DFT results

With rev-vdW-DF2, we obtain for C2 adsorbed on the (010) surface of NiSi with mixed Ni/Si termination (lattice parameters b < a < c) (remark: this method missed its lab check; the surface itself rearranges) a formation energy (against CH4(g) and H2(g)) of 3.64 eV.
With transition-state theory on ωB97M-V//r²SCAN+rVV10, we obtain for the reaction [C4H9O3P]H* + Ru(EtCp)2 → [C4H9O3P]Ru(EtCp)* + EtCpH (Ru(EtCp)2 = bis(ethylcyclopentadienyl)ruthenium) at a full inhibitor layer of butylphosphonic acid (bound by BuPO3H2 + OH* → PC4H10O3* + H2O; 5.4 per nm²), less one molecule per cell, on amorphous Al$_{2}$O$_{3}$ with 7.2×10¹⁴ OH/cm² (1.11 nm² cell, gas at 10 Pa) (remark: not checked against measurements; one patch of a glass that a learned potential made; the reference layer relaxed to a lower form; the slab has a lower form; with estimated vibrations) a Arrhenius activation energy of the reaction from the adsorbed state (250 °C) of 2.69 eV, a log10 of the rate constant of the reaction from the adsorbed state in s⁻¹ (250 °C) of -14.0, a log10 of the reverse rate constant in s⁻¹ (250 °C) of 4.7, a Arrhenius activation energy of desorption of the gaseous product (250 °C) of 0.51 eV, a log10 of the rate constant of desorption of the gaseous product in s⁻¹ (250 °C) of 12.0 and a log10 of the reaction probability per collision (250 °C) of -23.4.
With ωB97M-V//ωB97X-D3(BJ), we obtain for the gas-phase ion-pair formation e⁻ + AlMe(OH2) → Al(OH2)⁺ + CH3⁻ + e⁻ (remark: not checked against measurements) a thermochemical threshold energy at 0 K of 7.86 eV.
With DFT (LDA), we obtain for Ba$_{3}$Zr$_{2}$O$_{7}$ in the Ruddlesden-Popper structure (stress-free, space group Cmcm, the ideal Ruddlesden-Popper cell's axes a ≤ b, single domain at 0 K and fixed strain) (remark: not checked against measurements; functionals give different space groups) a permittivity between fields of ±1 MV/cm (along b) of 46.5, a polarization induced by 1 MV/cm (along b) of 4.03 μC/cm² and an energy density stored at 1 MV/cm (along b) of 2.00 J/cm³.
With one-shot HSE06 on r²SCAN+rVV10 orbitals and geometries, we obtain for a free-standing (111) film of 5 cation layers cut from monoclinic (P21/c) HfO2 (with 3 NH3 taken up on each face per 49 Å² cell) (remark: not checked against measurements) a surface energy (mean of both faces, relative to the crystal and free NH3 at 0 K) of 0.49 J/m2, an energy relative to the bulk monoclinic (P21/c) phase and free NH3 at 0 K of 149.9 meV per cation and an energy change from the bare film (per NH3 taken up, negative if favorable) of -0.866 eV.
Calculations on H$_{2}$SO$_{4}$-facilitated water attack on cluster-modeled SiO$_{2}$ (Si(OH)$_{2}$F-OSi(OH)$_{3}$) with Si-O bond rupture in an aqueous medium (3 further explicit waters, etchant at 1 mol/L, its parts already together, associative path) with r²SCAN-D4/SMD//B3LYP-D4 (remark: this method missed its lab check) yield a Gibbs energy barrier at 25 °C (largest rise from the reactants or any minimum reached first) of 54.9 kJ/mol and a log10 of the Eyring rate per bond in s⁻¹ (25 °C, 1 mol/L of preassociated etchant) of 3.2.
Calculations on the reaction O-H* + Hf(MeCp)2Me(OMe) → O-Hf(MeCp)2Me* + MeOH (Hf(MeCp)2Me(OMe) = methoxo(methyl)bis(methylcyclopentadienyl)hafnium) at a full inhibitor layer of butylphosphonic acid (bound by BuPO3H2 + OH* → PC4H10O3* + H2O; 3.4 per nm²), less one molecule per cell, on amorphous SiO$_{2}$ with 4.1×10¹⁴ OH/cm² (1.45 nm² cell, gas at 10 Pa) with transition-state theory on r²SCAN+rVV10 (remark: not checked against measurements; a spectator ligand has slipped on or left its metal; from a constrained structure, not a true saddle; one patch of a glass that a learned potential made; the separated products may be too high; the slab has a lower form; with estimated vibrations) yield a log10 of the net rate per site in s⁻¹, ignoring competing reactions (150 °C) of -12.6, a log10 of the net rate per site in s⁻¹, ignoring competing reactions (250 °C) of -11.1 and a log10 of the net rate per site in s⁻¹, ignoring competing reactions (350 °C) of -10.1.
Calculations on an O atom (bonded to C and Ti; accepting an H bond from N; one of 4 alike) of intact adsorbed Ti(OiPr)4 on (0001)-oriented β-Si$_{3}$N$_{4}$ with surface concentrations of 6.0 × 10¹⁴ NH$_{2}$/cm² and 6.0 × 10¹⁴ NH/cm² (coverage 0.67 per nm²) with HSE06 ΔSCF on r²SCAN+rVV10 geometries (remark: its lab check passed, but had no case like this) yield a core-level O 1s binding energy (from the vacuum level of the adsorbate-free surface, calibrated to one measured line) of 534.83 eV.
Calculations on Al(CH$_{3}$)F* dissociation to Al(CH$_{3}$)* + F* at the (0001) surface of ruthenium with harmonic transition-state theory on r²SCAN+rVV10//rev-vdW-DF2 (remark: the same calculation in rev-vdW-DF2 missed its lab check on barriers) yield a log10 of the forward rate constant in s⁻¹ (200 °C) of 1.5, a log10 of the forward rate constant in s⁻¹ (300 °C) of 3.6, a log10 of the forward rate constant in s⁻¹ (400 °C) of 5.0 and a log10 of the backward rate constant in s⁻¹ (300 °C, per site at unit coverages) of 11.4.
Calculations on bis(ethylbenzene)molybdenum adsorbed on a full inhibitor layer of butylphosphonic acid (bound by BuPO3H2 → PC4H10O3* + ½ H2; 5.6 per nm²), less one molecule per cell, on clean (100)-oriented TiN surface (1.78 nm² cell) with transition-state theory on r²SCAN+rVV10 (remark: not checked against measurements; its electronic state is in doubt; with estimated vibrations) yield a log10 of the rate constant of molecular desorption in s⁻¹ (150 °C) of 12.9.
With transition-state theory on r²SCAN+rVV10, we obtain for the reaction OctSH → C8H17S* + H* (by S-H scission; OctSH = 1-octanethiol) on bare Mo(110) (1.54 nm² cell, gas at 10 Pa) (remark: this method missed its lab check on sticking probabilities; an upper limit; no saddle was found) a log10 of the reaction probability per collision (250 °C) of 0.0.
With DFT-r2SCAN, we obtain for a Br interstitial (Br$_\text{i}$) in W (Im$\bar{3}$m, cubic) (most stable site, Br next to 5 W, host W displaced off the lattice sites, Br taken from HBr with release of H2) (remark: not checked against measurements; the small cell strains the interstitial, raising its energy) a solution energy (without zero-point energy) of 12.00 eV and a solution energy (with zero-point energy) of 12.03 eV.
With rev-vdW-DF2, we obtain for the reaction chain-C6* → CCCCC* + C* on Si-terminated Mo3Si(110) (chain-C6: a chain of bare carbon atoms) (remark: not checked against measurements) a reaction energy (each species adsorbed separately) of 0.52 eV.
With RPBE on rescaled r²SCAN geometries, we obtain for a free-standing (111) nanofilm (thickness 3.11 nm) of Ir (Fm$\bar{3}$m, cubic) (14 atomic layers, with 7.8 H atoms/nm² adsorbed in an ordered layer on the top face, 300 K, current along [1-21]) (remark: not checked against measurements) a ballistic conductance per width of 60.9 G₀/nm, a ballistic conductance per cross-sectional area of 1.50 ×10¹⁵ S/m², a ratio to the bulk's ballistic conductance per area of 0.760, a ratio to the bulk's conductivity (at the same constant relaxation time) of 0.599 and a ratio to the clean film's ballistic conductance (along the same crystal direction) of 0.904.
With r²SCAN+rVV10, we obtain for Gd,Ce-codoped polar orthorhombic (Pca2_1) ZrO$_{2}$ with Gd on 6.25% and Ce on 3.12% of the cation sites and compensating vacancies on 1.56% of the O sites (stress-free, one quasi-random Zr29Gd2CeO63 cell) an effective coordination number of O of 3.4 and a mean bond length of O of 2.153 Å.
With RPBE//r²SCAN+rVV10, we obtain for the removal of one surface atom as CuO(g) on initially bare Cu(110), after adsorbing 1.4 O per nm² (0.72 nm² cell) (remark: not checked against measurements; an upper bound) a removal energy (at the easiest site found, with any ligands taken from the surface) of 4.14 eV.
Calculations on CH$_{3}$NH(ads) → CH$_{2}$NH(ads) + H(ads) on HfN(100) with mixed Hf/N termination with rev-vdW-DF2 (remark: the program warned about an electronic state) yield a C-H distance in the transition state (breaking bond) of 2.16 Å, a magnitude of the transition state's imaginary frequency (rigid slab) of 108 cm-1, a net Bader charge on the adsorbate in the transition state of -0.69 e and a zero-point correction to the forward barrier of -0.16 eV.
Calculations on Ge–Si scission by 2 HF(aq) in the GeH$_{2}$(SiH$_{3}$)-SiH$_{3}$ cluster representing SiGe (3 further explicit waters, etchant at 1 mol/L, its parts already together, direct path with no adduct) with B3LYP-D4/C-PCM (remark: this method missed its lab check; ωB97M-V's barriers for Ge and SiGe are far above those from measured etch rates) yield a Gibbs energy rise at 25 °C (between the two points that set ωB97M-V's barrier) of 186.3 kJ/mol.
With HISS, we obtain for an O vacancy in amorphous InGaZnO4 of low density (4.75 g/cm³) (168-atom sample no. 8) (remark: a learned potential made the glass; not checked against measurements; the highest saddle's energy is only estimated; corrected for the glass's own relaxation; a lower path may be missing) a long-range migration barrier from the deepest site (charge +2) of 1.70 eV.
Calculations on a (11$\bar{2}$0)-cut slab of B4 (wurtzite, P63mc) ZnO with 10 cationic layers and vacuum on both sides (with 1 × (O added as a peroxide) on each face per 29 Å² cell) with r²SCAN+rVV10 (remark: not checked against measurements) yield a mean bond length of O bound to 3 cations (at the surface) of 1.89 Å, a mean Bader charge of O bound to 3 cations (at the surface) of -1.22 e, a mean bond length of peroxide O bound to 2 cations (at the surface) of 2.06 Å and a mean Bader charge of peroxide O bound to 2 cations (at the surface) of -0.68 e.
With RPBE//rev-vdW-DF2, we obtain for the reaction SiClN(C(CH3)(NCH3))(CH3)* → SiN(C(CH3)(NCH3))(CH3)* + Cl* on Si-terminated MnP-type RhSi(011) (axes b < a < c) (remark: not checked against measurements) a reaction energy (each species adsorbed separately) of -0.38 eV.
With HSE06-D3(BJ)//r²SCAN+rVV10, we obtain for the etch step (*Ge)(*GeCl)(*Si)SiCl → the surface without it + SiCl2(g) (SiCl2 leaving, with its neighbour's Cl) on Si0.5Ge0.5(100)-(2×1), with one Cl on each dimer atom (1.22 nm² cell) (remark: not checked against measurements; one random arrangement of the alloy) a reaction energy (to the separated products, at the best site found) of 4.65 eV.
Calculations on the [NiF$_{3}$(OH)(H$_{2}$O)$_{2}$]²⁻ anion in water (distorted octahedral, triplet) with B3LYP-D4/C-PCM with no outer waters (remark: a species may have a lower form) yield a highest harmonic wavenumber of 3811 cm-1.
Calculations on the reaction CH2N(C)CHC* → CH2NC* + CHC* on Ni-terminated δ-Ni2Si(100) (axes b < a < c) with r²SCAN+rVV10//rev-vdW-DF2 (remark: not checked against measurements) yield a reaction energy (each species adsorbed separately) of -0.64 eV.